First-principles data

- AlPd3 in P4/mbm, neutral H in an interstitial position, 32-atom cell, Al-rich: BEEF-vdW (remark: doubtful) defect formation energy 0.05 eV
- As2Bi4Se3 in P-3m1, Si atom occupying an As lattice site, 1 in 8: optB88-vdW (remark: doubtful: it includes the strain energy of another functional's geometry) substitution energy 1.36 eV
- CoGaNiSc in F-43m, neutral Co-on-Sc antisite defect, 32-atom cell: HISS density of states within about 0.4 eV of the Fermi level 0.239 states/eV per atom, spin polarisation near the Fermi level 43.34 %, net spin moment of the cell 14.01 μB, largest spin moment on one atom 2.293 μB
- P4Sr in P21/c, neutral P vacancy defect (4-fold site), 30-atom cell, P-rich: r2SCAN+D3(BJ)-ATM (remark: doubtful: it includes the strain energy of another functional's geometry) defect formation energy 1.44 eV
- RuSiZn2, (10-10) film, about 10 Å thick (on the ordered crystal's own axes), with Rh for the outermost Ru: DFT (PBEsol) mean distance to the nearest neighbour 2.393 Å, height between the outermost atoms 8.964 Å, distance from a replaced site to the nearest atom of the rest of the film 2.259 Å
- B3H8K in Cmcm, neutral K vacancy defect, 72-atom cell: DFT (r2SCAN) mean outward shift of the defect site's first shell of neighbours -0.010 Å, largest shift of a host atom 0.126 Å
- CaLaPt2Ni6B2 in P6/mmm, neutral B vacancy, 36-atom cell: hybrid DFT (HSE06) density of states within about 0.4 eV of the Fermi level 0.299 states/eV per atom
- FeMnNi3 in Imm2: PET-OMat-S (machine-learned potential) volume 11.5 Å³ per atom
- Cl4Cs2I2Pd in I4/mmm, Sr atom occupying a Cs lattice site, 1 in 8: r2SCAN+D3(BJ) (remark: doubtful: it includes the strain energy of another functional's geometry) substitution energy -1.68 eV
- AlIn4P5 in I-4m2, (100) surface, 4.1 Å film: HSEsol electron affinity 3.47 eV
- Ge2Si5 in C2/m, Sn atom occupying a Si lattice site (site 3 of 5), 1 in 30: hybrid DFT (HSE06) theoretical widest gap near the Fermi level 1.036 eV, theoretical gap between filled and empty levels 1.036 eV
- LiRh4GaO8 in F-43m, neutral Rh-on-Ga antisite, 56-atom cell, from the pure elements: DFT (r2SCAN) defect formation energy 4.16 eV
- AsLiRb2 in Cmcm, (010) surface, 8.2 Å film: hybrid DFT (HSE06) theoretical band gap 0.25 eV
- LiTl in Pm-3m, (110) surface, 12.1 Å film: HISS (remark: doubtful: it includes the strain energy of another functional's geometry) surface energy 0.57 J/m²
- RhRuVZn in F-43m, Ti atom occupying a vanadium lattice site, 1 in 8: DFT-LDA (remark: doubtful: it includes the strain energy of another functional's geometry) substitution energy -1.07 eV
- BeSTeZn in Cm: BEEF-vdW mean electron mass 0.21 electron masses
- Au2Ni in C2/m: EAM (force field) volume 15.1 Å³ per atom
- NaLi2Ba3SbBi2 in Amm2: DFT (PBEsol) bulk modulus 28 GPa
- AlCoY2 in P4/mmm, Zn atom occupying an Al lattice site, 1 in 8: DFT (r2SCAN) lattice constant a 3.487 Å, lattice constant c 7.146 Å, mean distance from the doped site to its 14 nearest neighbours 3.294 Å, change in volume per atom -0.332 %
- PPd3Pt in C2/m: DFT (r2SCAN) density of states within about 0.4 eV of the Fermi level 0.439 states/eV per atom
- Mg2Pd3Y in P4/mmm: DFT (r2SCAN) density of states within about 0.4 eV of the Fermi level 0.411 states/eV per atom
- Ca2MgNi4Sb3 in P-4m2, neutral Sb vacancy (5-fold site), 30-atom cell: DFT (r2SCAN) mean outward shift of the defect site's first shell of neighbours -0.706 Å, largest shift of a host atom 2.089 Å
- Pb3CdSSe3 in P1, Ga substituting for Cd, 1 in 4: DFT (PBEsol) theoretical gap between filled and empty levels 0.000 eV
- F6ReZn in R-3, Cd atom occupying a Zn lattice site, 1 in 4: DFT (PBEsol) net spin moment of the cell 12 μB, largest spin moment on one atom 1.709 μB